freestanding (100)-oriented HfO$_2$ thin film 6 cation layers thick, cut from the ferroelectric orthorhombic Pca2_1 phase, polar axis c, 1×2 cell, bare, doped with 1 La for Hf and 1 interstitial H per 51 Å² cell, dopants in the outermost cation layer by LDA on r2SCAN+rVV10 geometries (remark: the same calculation in r2SCAN+rVV10 missed its lab check; the doped film is only metastable; the doped film is only metastable with the dopants in the middle) => energy change on moving La from the middle of the film to the given site (negative if favorable) -2.673 eV per La
freestanding (100)-oriented Hf$_{0.5}$Zr$_{0.5}$O$_2$ thin film 6 cation layers thick, cut from the ferroelectric orthorhombic Pca2_1 phase, polar axis c, Hf and Zr in alternate planes, 1×2 cell, bare, doped with 1 La for Hf and 1 interstitial H per 51 Å² cell, dopants in the outermost cation layer at the face with the lower vacuum level before doping by r2SCAN+rVV10 (remark: this method missed its lab check; the doped film is only metastable) => energy change on moving La from the middle of the film to the given site (negative if favorable) -2.632 eV per La
isolated slab with 6 metal-atom layers built from bulk P42/nmc ZrO$_2$ in the (101) orientation, indexed on a 3.6 × 3.6 × 5.2 Å cell, bare, doped with 1 La for Zr and 1 interstitial H per 45 Å² cell, dopants in the second cation layer by r2SCAN on r2SCAN+rVV10 geometries (remark: the same calculation in r2SCAN+rVV10 missed its lab check) => energy change on moving La from the middle of the film to the given site (negative if favorable) -0.321 eV per La